Simulation summary

Within r2SCAN, Sr$_{2}$Zn$_{2}$O$_{2}$TeS (No. 156) (300 K) is found to have a median speed (heat carriers along the best direction) of 1.5 km/s and a median lifetime (heat carriers along the best direction) of 9.1 ps.